Simulation summary

DD-r2SCAN run on alpha-quartz SiO2 (P3221), vacancy of Si, net spin 0 μB at charge 0 and 1 μB at charge -1, in a metastable form at charge 0 (remark: may be a broken-symmetry spin state; one charge is never the lowest (negative U); one vibration describes it poorly; such values missed their lab check) finished: Huang Rhys factor (charge 0, from the geometry of charge -1) = 120, effective phonon energy (charge 0, along the 0/-1 configuration coordinate) = 18 meV, Huang Rhys factor (charge -1, from the geometry of charge 0) = 62, effective phonon energy (charge -1, along the 0/-1 configuration coordinate) = 25 meV, emission width at 0 K (hole capture at charge -1) = 0.56 eV
optB88-vdW//r2SCAN+rVV10 run on amorphous Si3N4 with 4.3 NH2 and 4.3 NH per nm², MoO2Cl2 adsorbed on a full inhibitor layer of benzotriazole (bound by benzotriazole + NH2* → C6H4N3* + NH3; 3.4 per nm²), less one molecule per cell,, 1.16 nm² cell (remark: not checked against measurements; one patch of a glass that a learned potential made; the slab has a lower form) finished: molecular adsorption energy (negative if bound) = -1.28 eV
rev-vdW-DF2 run on SiHOC(CH3)(CHC(CH3)(O)) on NiSi2(111), Si termination (remark: this method missed its lab check) finished: formation energy (against CH4(g), H2O(g), SiH4(g) and H2(g)) = 3.20 eV
r2SCAN+rVV10//rev-vdW-DF2 run on elementary step SiF3* → SiF2* + F* on the Si-terminated (011) surface of PtSi (axes b < a < c) (remark: not checked against measurements) finished: reaction energy (each species adsorbed separately) = -0.11 eV
rev-vdW-DF2 run on an adlayer of cod on Al-terminated θ-CuAl2(001), 1.46 nm² cell, cod: 1,5-cyclooctadiene (remark: the surface itself rearranges; a forced packing, past saturation) finished: work function (4.1 per nm²) = 4.22 eV, mean Bader charge per adsorbate (4.1 per nm²) = -1.27 e, work function (4.8 per nm²) = 4.10 eV, mean Bader charge per adsorbate (4.8 per nm²) = -1.31 e
RPBE ΔSCF on r2SCAN+rVV10 geometries run on Ru(0001)-(2×2) with 0.25 ML of O in hcp sites, F atom (bonded to 2 Ru of the surface) of reacted SF6 (split into F3S (with no bond to the surface) and 3 × F (on Ru)), coverage 0.99 per nm² (remark: its lab check passed, but had no case like this; other products may be lower) finished: core-level F 1s binding energy (from the Fermi level, calibrated to one measured line) = 682.93 eV
harmonic transition-state theory on rev-vdW-DF2 run on the reaction SiCl2F2* → SiCl2F* + F* on Ru/Si-terminated CsCl-type RuSi(110) (remark: this method missed its lab check on barriers; DFT didn't follow the whole path) finished: log10 of the forward rate constant in s⁻¹ (200 °C) = 3.5, log10 of the forward rate constant in s⁻¹ (300 °C) = 5.0, log10 of the forward rate constant in s⁻¹ (400 °C) = 6.1, log10 of the backward rate constant in s⁻¹ (300 °C, per site at unit coverages) = 0.1, log10 of the reaction probability per collision from the gas (300 °C) = -8.5
transition-state theory on r2SCAN+rVV10 run on W(110) with 0.9×10¹⁴ F/cm² on its terrace, etch step *WO2 + *F → WO2F(g) (the W is an adatom, and takes F from the terrace), 1.13 nm² cell (remark: not checked against measurements; a higher saddle may lie on the way; the products lie above the transition state) finished: log10 of the rate constant of crossing the barrier in s⁻¹ (25 °C) = -2.6, log10 of the rate constant of crossing the barrier in s⁻¹ (250 °C) = 3.9, log10 of the rate constant of crossing the barrier in s⁻¹ (600 °C) = 7.4
PBE0-D3(BJ) run on gaseous PtI (remark: spin-orbit coupling is treated only roughly) finished: Pt-I distance (centre to ligand) = 2.414 Å, intrinsic atomic orbital charge on the central Pt = 0.10 e, Bader charge on the central Pt = 0.01 e
ωB97M-V//ωB97X-D3(BJ) run on gaseous InMe2(SMe), name: (methanethiolato)dimethylindium (remark: not checked against measurements) finished: vertical ionization energy = 8.55 eV, adiabatic ionization energy = 8.03 eV, adiabatic electron affinity = 0.54 eV, anion vertical detachment energy = 1.39 eV
rev-vdW-DF2 run on Ti(N(CH3)2)2(NH2)Cl adsorbed on N/Ti-terminated TiN(100) finished: Ti-Cl bond length within the adsorbate = 2.40 Å
r2SCAN meta-GGA run on bulk InAs (F-43m) in which Sn substitutes for 6.25% of the In (N_Sn = 1.1×10²¹ cm⁻³), periodic array of neutral dopants, at the undoped r2SCAN+rVV10 lattice, no spin-orbit coupling (remark: not checked against measurements) finished: dopant scattering potential for electrons (rms matrix element times cell volume, between states 1.03 Å⁻¹ apart and 1.19 eV from the band edge) = 82 eV Å³